Calculated properties

| compound | space group | system | functional | remark | result | observed |
|---|---|---|---|---|---|---|
| scheelite-type O₄VY | I4₁/a | In(Y), 1 out of 4 | HSE06 | - | theoretical widest gap in the density of states around E_F 4.105 eV; theoretical electronic gap between occupied and empty levels 4.105 eV | undoped O4VY (I41/amd): band gap = 3.8 eV |
| Pd2Ni3GeSi3 | Amm2 | (010) surface, 16.1 Å film | vdW-DF3-opt2 | - | theoretical band gap 0.00 eV | - |
| Cu₃In₂Pd₃ | Pmmm | Cd(Pd) (site 2 of 3), 1 out of 12 | r²SCAN | - | density of electronic states g(E) within roughly 0.4 eV on either side of the Fermi level 0.343 states/eV per atom | - |
| FGaSe | Pnnm | 2D form, 1 layer thick | HSE06+D3 | - | theoretical band gap 4.20 eV | - |
| Cl₄OS₃U₂ | R3m | - | LDA+U | doubtful: the cell and its end members may not have kept one structure | enthalpy of mixing ΔH_mix from the R-3m end members UO₂Cl₂ and US₂Cl₂ 14.74 meV/atom | - |
| CaMg₃Sr₂ | P4/mmm | (110)-oriented surface, 5.7 Å thick layer | MACE-MPA-0 (machine-learned potential) | - | surface energy γ 0.42 J/m2 | - |
| HgTe₃Zn₂ | Cc | - | PBEsol | - | K_0 47 GPa | - |
| Bi₄SY₅ | I4/m | (110)-oriented surface, 6.8 Å thick layer | r²SCAN | - | surface energy γ 0.83 J/m2 | - |
| BaCa₄Sr₄ | I4/mmm | - | MS-B86bl | - | density of electronic states g(E) within roughly 0.4 eV on either side of the Fermi level 1.176 states/eV per atom | - |
| Cs2LiMnH6 | P-3m1 | O substituting for H, 16.7% O | TPSS | - | theoretical widest gap in the density of states around E_F 1.454 eV; theoretical electronic gap between occupied and empty levels 1.454 eV | - |
| Ti2Fe3Pt4 | C2/m | (001) surface, 23.0 Å film | HSE06 | doubtful: it includes the strain energy of another functional's geometry | surface energy γ 1.97 J/m2 | - |
| LuO₄S₃Y₃ | Amm2 | - | HSE06 | doubtful: it includes the strain energy of another functional's geometry | enthalpy of mixing ΔH_mix from the Amm2 end members Y₄S₃O₄ and Lu₄S₃O₄ -2.728 meV/atom | - |